{"formula": "monoclinic InB₃N₄", "sg": "C2/m", "xc": "r²SCAN+D3(BJ)", "DOS near EF (about ±0.4 eV) [states/eV per atom]": 0.087}
{"formula": "rhombohedral W₂MoN₃", "sg": "R32", "case": "R32 order with 67% unlike pairs", "xc": "r2SCAN", "DOS near EF (about ±0.4 eV) [states/eV per atom]": 0.512}
{"formula": "monoclinic CoNi₂B₃", "sg": "C2/m", "xc": "LDA", "DOS near EF (about ±0.4 eV) [states/eV per atom]": 0.387}
{"formula": "hexagonal Sc₅PtSb₃", "sg": "P6₃/mcm", "xc": "PBE", "DOS near EF (about ±0.4 eV) [states/eV per atom]": 0.926}
{"formula": "RuCo5", "sg": "P-3m1", "case": "-3.6% biaxial strain in the (0001) plane, other dimensions held", "xc": "PBE", "DOS near EF (about ±0.4 eV) [states/eV per atom]": 1.021, "near-EF spin polarization [%]": -32.90, "maximum site-projected spin moment [μ_B]": 1.586, "mean in-plane normal stress in the tension-positive convention [GPa]": -23.15}
{"formula": "monoclinic Hf₂TiNbO₈", "sg": "Cm", "xc": "r²SCAN+rVV10", "remark": "doubtful", "DOS near EF (about ±0.4 eV) [states/eV per atom]": 0.244, "near-EF spin polarization [%]": 42.30}
{"formula": "cubic FeGa₄", "sg": "Im3̄m", "xc": "LDA", "remark": "doubtful", "DOS near EF (about ±0.4 eV) [states/eV per atom]": 0.800}
{"formula": "Ti3Cu2Al", "sg": "Pmmn", "xc": "PBE", "DOS near EF (about ±0.4 eV) [states/eV per atom]": 0.636}
{"formula": "LiAlNi4Se8", "sg": "F-43m", "xc": "WC", "DOS near EF (about ±0.4 eV) [states/eV per atom]": 0.616}
{"formula": "monoclinic WSiC₂", "sg": "Pm", "xc": "r2SCAN", "DOS near EF (about ±0.4 eV) [states/eV per atom]": 0.320}
{"formula": "tetragonal ordered SnGe₂Ta₀.₅Nb₁.₅Sb", "sg": "I4mm", "case": "on the lattice of Bi2TaNb3Ge4Sb2", "xc": "WC", "DOS near EF (about ±0.4 eV) [states/eV per atom]": 0.356}
{"formula": "monoclinic VCo₂PdSi₂", "sg": "P2₁/m", "case": "on the lattice of VCo2NiSi2", "xc": "PBEsol", "DOS near EF (about ±0.4 eV) [states/eV per atom]": 0.810}